DFT results

Within DFT (PBEsol), ZnMg₂PbSe₄ in Pm, monoclinic is found to have a computed smallest direct gap of 1.778 eV.
Within MACE-MPA-0+D3(BJ) (machine-learned potential), Cu₄Sb₄Se₃STe₄ in Pm, monoclinic (biaxial ε∥ = -1%, (001) plane) is found to have a volume per atom of 24 Å^3/atom.
AgWZr₂ in P4/mmm, tetragonal was studied in DFT-LDA, where its DOS within ~0.2 eV of EF equals 0.859 states/eV per atom and its average vF equals 3.820 10⁵ m/s.
Within DFT (PBEsol), ZnCa₂NSb in P2₁/m, monoclinic (biaxial ε∥ = -0.5%, (100) plane) is found to have an E(ε) − E(0) of 0.413 meV atom⁻¹ and an average in-plane stress (tensile positive) of -0.557 GPa.
Within r2SCAN meta-GGA, YSc₃N₂ in P6₃/mmc, hexagonal is found to have a ΔEf of -1.4 eV per atom.
Within PET-OMat-S (machine-learned potential), Al₂PtSr in P2₁/m, monoclinic is found to have a ΔEf of -0.8 eV per atom.
Within HSE06 hybrid DFT, Cd₂Pt₂SeTe₃ in I4/mmm, tetragonal is found to have a DOS within ~0.2 eV of EF of 0.295 states/eV per atom.
GaInS₃ in P6₁, hexagonal (uniaxial strain ∥ [0001]: -4.5%) was studied in DFT (PBEsol), where its average electron effective mass equals 0.21 m0.
In2SnGeS4 in P2/m was studied in SOGGA, where its DOS within ~0.2 eV of EF equals 0.412 states/eV per atom.
Ir₃PtGe₂ in P-6m2, hexagonal was studied in PET-OMat-S (machine-learned potential), where its elastic stiffness c11 equals 277.6 GPa, its elastic stiffness c12 equals 327.9 GPa, its elastic stiffness c13 equals 146.5 GPa, its elastic stiffness c33 equals 325.4 GPa and its elastic stiffness c44 equals 61.84 GPa.
Within r2SCAN meta-GGA, Nb2IrAl3 in P63/mmc is found to have a density ρ of 8.234 g/cc, a ⟨dNN⟩ of 2.614 Å, a length of lattice vector a of 5.174 Å, a unit-cell parameter c of 7.984 Å and an average distance from the Ir site to its 6 nearest neighbors of 2.507 Å.
Within DFT-LDA, C₂₄H₁₆N₂ in P2₁/c, monoclinic is found to have a directionally averaged hole effective mass (harmonic mean) of 3.319 m0.
Within MACE-MPA-0 (machine-learned potential), LuKO₂ in P6₃/mmc, hexagonal (at 10 gigapascals) is found to have a volume per atom of 14 Å^3/atom.
Within r2SCAN meta-GGA, InTi₃Zr₃Hf in P3m1, trigonal is found to have a length of lattice vector a of 6.201 Å, a unit-cell parameter c of 9.941 Å, a density ρ of 7.129 g/cc and a ⟨dNN⟩ of 2.990 Å.
Within r2SCAN meta-GGA, RuLuSr₂O₆ in P4/mmm, tetragonal (remark: not the ground state) is found to have a length of lattice vector a of 4.114 Å, a unit-cell parameter c of 8.130 Å, a density ρ of 6.604 g/cc and a ⟨dNN⟩ of 2.168 Å.
Within WC, a freestanding sheet of WNbTe₄ (uniaxially strained in-plane by +1%, normal to a shortest lattice vector) is found to have a computed bandgap energy of 0.0 eV.